Calculated properties

At the PBE level, ordered Cd₀.₂₅Hg₀.₂₅Zn₀.₅Se (space group P3m1) (1/1 SL) shows a V/N of 26.9 Å³/atom.

According to PBE, Ta₂NbCrP₄ (space group Pmm2) (1/1 SL) has a density of electronic states g(E) within roughly 0.4 eV on either side of the Fermi level of 0.408 states/eV per atom.

At the LDA+U level, ordered Hf₀.₅Ti₀.₅O₂ (space group I4̄m2) (1/1 SL) shows a calculated energy band gap of 2.45 eV. Measurements on Hf0.5Ti0.5O2 (orthorhombic, Pbcn) find an optical gap of 3.42 eV (nanostructure, nanocrystalline sputtered film, allowed indirect transition, optical transmission).

According to LDA, a sheet of Al2TeSe (remark: doubtful) has an EA of 3.63 eV.

According to PBE, TaHfVC₂ (space group R3m) has a V/N of 12.7 Å³/atom.

At the PBE+D3(BJ) level, a two-dimensional (2D) nanosheet of AuInSe₂ (bilayer, one layer rotated by 180°, Au directly above Se) shows a density of electronic states g(E) within roughly 0.2 eV on either side of the Fermi level of 0.153 states/eV per atom and an adhesion energy between the two layers of 0.347 J m⁻².

According to PBE, Sn2SiGe (space group P2/m) (1 + 1 superlattice) has a V/N of 29.1 Å³/atom.

According to r2SCAN+D3(BJ), SrCaN (space group P2/c) (2/2 SL) (remark: doubtful: it includes the strain energy of another functional's geometry) has a heat of formation of -0.84 eV atom⁻¹.